Compound; System; Method; Remark; Result
free-standing (-111) slab of monoclinic (P21/c) Hf0.5Zr0.5O2 with 5 cation layers; alternating Hf/Zr layers, coverage of 6 H2O per 44 Å² surface cell on each side; LDA on r2SCAN+rVV10 geometries; "not checked against measurements; some molecules are loosely bound and turn easily; sensitive to the arrangement of H"; abs. face-to-face vacuum-level offset 0.04 eV
a free-standing (001) film of 6 cation layers cut from tetragonal (P42/nmc) ZrO2; indexed on a 3.6 × 3.6 × 5.2 Å cell, with 2 × (O replaced by NH) on each face per 26 Å² cell; LDA on r2SCAN+rVV10 geometries; "not checked against measurements; sensitive to the arrangement of H"; abs. face-to-face vacuum-level offset 0.00 eV
a free-standing (111) film of 5 cation layers cut from cubic P-43m HfO2; with 2 × (O replaced by NH) on each face per 44 Å² cell; r2SCAN on r2SCAN+rVV10 geometries; "not checked against measurements; the film left that phase as it relaxed, and what it became depends on the search; sensitive to the arrangement of H"; abs. face-to-face vacuum-level offset 1.94 eV
a free-standing (100) film of 8 cation layers cut from anatase (I41/amd) TiO2; 2×1 cell, with 7 H2O taken up on each face per 72 Å² cell; r2SCAN on r2SCAN+rVV10 geometries; "not checked against measurements; some molecules are loosely bound and turn easily; sensitive to the arrangement of H"; abs. face-to-face vacuum-level offset 0.00 eV
(11-20)-cut slab of B4 (wurtzite, P63mc) ZnO with 10 cationic layers and vacuum on both sides; NH3 uptake: 1 per 29 Å² per face; LDA on r2SCAN+rVV10 geometries; "not checked against measurements; sensitive to the arrangement of H"; abs. face-to-face vacuum-level offset 0.00 eV
free-standing (001) nanosheet of β-Ga2O3 (C2/m) containing 6 layers of cations; indexed on a 12.2 × 3.0 × 5.8 Å cell, 2×1 cell, with 2 × (O replaced by NH) on each face per 37 Å² cell; LDA on r2SCAN+rVV10 geometries; "not checked against measurements; sensitive to the arrangement of H"; abs. face-to-face vacuum-level offset 0.00 eV
freestanding (110)-oriented cubic fluorite CeO2 (Fm-3m) film 8 cation layers thick; H2O uptake: 6 per 42 Å² per face; LDA on r2SCAN+rVV10 geometries; "not checked against measurements; some molecules are loosely bound and turn easily; sensitive to the arrangement of H"; abs. face-to-face vacuum-level offset 0.00 eV
theta-Al2O3 (100) slab model (space group C2/m, 6 cation layers, no substrate); orientation referred to a 11.8 Å × 2.9 Å × 5.6 Å cell, 2×1 periodic cell, after adsorption of 5 H2O per 33 Å² on each face; r2SCAN+rVV10; "not checked against measurements; some molecules are loosely bound and turn easily; sensitive to the arrangement of H"; "abs. face-to-face vacuum-level offset 0.03 eV; ΔIP vs. bare film (bulk VBM reference, mean of both surfaces) -2.27 eV"